First-principles data

reaction SiF* + H* → HF* + Si* on Si-terminated C54-TiSi2(111); rev-vdW-DF2 (remark: this method missed its lab check; a lower path, on which other bonds change too, may exist); activation barrier from the separately adsorbed reactants: 1.75 eV
ordered Sc0.125Al0.875N (Cm, #8), Ta_i, ordered alloy; DFT (r2SCAN) (remark: this charge state isn't settled); distance from the Ta atom to its nearest neighbour, N (charge +2): 2.18 Å; distance from the Ta atom to its nearest neighbour, N (charge +1): 2.17 Å
Zr (P63/mmc, #194), W diffusing by the vacancy mechanism, replacing zirconium, with a zirconium-site vacancy as its partner; DFT (r2SCAN) (remark: this method missed its lab check on differences between solutes); activation energy of diffusion with equilibrium vacancies: 2.98 eV; activation energy of diffusion at a fixed vacancy concentration: 0.69 eV
InGaZnO4 (P2/m, #10), nearest-neighbor V_Zn–V_Zn pair, Ga and Zn ordered in rows, charge -1, spin 1/2, about C1 symmetry, nucleus: In with 5 O at 2.09 to 2.18 Å, 3.23 Å from the atom with the most spin; r2SCAN on HSE06 geometries (remark: the isotropic part lacks core polarization); isotropic ¹¹⁵In hyperfine coupling a: -7.00 MHz; axial ¹¹⁵In hyperfine coupling b (A∥ = a + 2b): 0.79 MHz
cyclo[C(C(CH)(CH3))CHCHC(CH3)(O)CHCH]_ad + O_ad → cyclo[C(C(CH)(CH3))CCHC(CH3)(O)CHCH]_ad + OH_ad on the (10-11) surface of Ru; rev-vdW-DF2 (remark: this method missed its lab check); activation barrier from the separately adsorbed reactants: 1.51 eV
Te-doped Σ9 (221)[1-10] symmetric tilt grain boundary of fcc Cu, one impurity atom per 0.77 nm²; DFT (r2SCAN) (remark: only its sign was checked against measurements); Rice-Wang change in the work of separation per solute atom (negative if embrittling) (solute left where the cleavage finds it): -2.57 eV; change in the work of separation per area (solute left where the cleavage finds it): -0.54 J/m²
Cl-covered Si(001)-2×1 with rebonded SB steps, reaction SiH4(g) + Cl* → H* + SiH3Cl(g) (exchange with a surface group; the two bonds swap partners) at a surface Si atom that is rebonded to a step, 4.73 nm² cell; transition-state theory on ωB97M-V//r2SCAN+rVV10 with a CCSD(T) cluster correction (remark: not checked against measurements); log10 of the rate constant of crossing the barrier in s⁻¹ (from the adsorbed state, 800 °C): 3.5
a free-standing (111) film of 5 cation layers cut from monoclinic (P21/c) HfO2, with 3 NH3 taken up on each face per 49 Å² cell; r2SCAN+rVV10 (remark: not checked against measurements); effective coordination number in cation layer 1 (counted from the surface, mean of both faces): 6.3; effective coordination number in cation layer 2 (counted from the surface, mean of both faces): 6.7; effective coordination number in cation layer 3 (counted from the surface, mean of both faces): 6.8
electron-induced loss of a singly charged chlorine cation from gas-phase SiH2Cl2 leaving neutral SiH2Cl and 2 free electrons; ωB97M-V//ωB97X-D3(BJ) (remark: not checked against measurements); thermochemical threshold energy at 0 K: 17.77 eV
orthorhombic (Pca2_1) Hf0.5Zr0.5O2(001) ferroelectric capacitor with W(110) electrodes at zero bias, 8-cation-plane ordered alloy film, W (bcc) strained to match, abrupt contacts, up-polarized single-domain state, P vs. cubic fluorite, top contact with 1/2 added F per terminal cation; PBEsol on r2SCAN+rVV10 geometries (remark: the same calculation in HSE06 missed its lab check); electron barrier (interface that the polarization points away from): 1.45 eV; electron barrier (interface that the polarization points toward): 1.68 eV; hole barrier (interface that the polarization points away from): 2.62 eV; hole barrier (interface that the polarization points toward): 2.39 eV
4H-SiC (P63mc), Os on Si's site, on the quasi-cubic site of Si, net spin 1 μB at charge +1 and 0 μB at charge 0, in a metastable form at charge 0; DD-r2SCAN (remark: such values missed their lab check); vertical emission energy if radiative (electron capture at charge +1): 1.99 eV; vertical photoionization energy (electron release from charge 0): 2.48 eV; vertical emission energy if radiative (hole capture at charge 0): 1.02 eV; vertical photoionization energy (hole release from charge +1): 1.51 eV
alpha-quartz SiO2 (P3221, #154), nearest-neighbor Ge_Si–Sn_Si pair, charge 0, atom: Sn with 4 O at 1.91 to 1.92 Å, part of the defect; HSE06 ΔSCF on r2SCAN geometries (remark: such values missed their lab check, which had only other elements); core-level Sn 3d binding-energy shift (relative to Sn on Si's site at charge 0): -0.05 eV
Ni(111) with adsorbed CH3N(CH3)CH2C(CH3)O; rev-vdW-DF2; zero-point energy change on adsorption: 0.04 eV; net Bader charge on the adsorbate: -0.48 e; work function change on adsorption (one adsorbate per 0.85 nm²): -1.43 eV; highest harmonic wavenumber of the adsorbate: 3043 cm-1
the gas-phase dissociation MoH2F4⁻ → MoH2F3⁻ + F; ωB97M-V//ωB97X-D3(BJ) (remark: not checked against measurements); dissociation energy at 0 K: 4.77 eV
zinc-blende Si0.5Ge0.5, Mn_Si, chemically ordered alloy, total spin moment of 3 μ_B in the 0 charge state and 4 μ_B in the -1 charge state; hybrid DFT (HSE06) (remark: may be a broken-symmetry spin state; such barriers missed their lab check, and real ones can be far lower); Marcus capture barrier (electron capture at charge 0): 1.27 eV; Marcus capture barrier (hole capture at charge -1): 0.29 eV
S-decorated coherent Ir(111)/Ru(0001) interface, area per solute 0.77 nm², surface cell ratio 1:1, relative rotation 0°, residual Ru strain 0.5% / 0.5%; DFT (PBEsol) (remark: the same calculation in r2SCAN missed its lab check; an idealized interface, with no sites tried inside the Ru; the conductor would break within itself first); Rice-Wang change in the work of separation per solute atom (negative if embrittling) (solute on the Ru fracture surface): -4.90 eV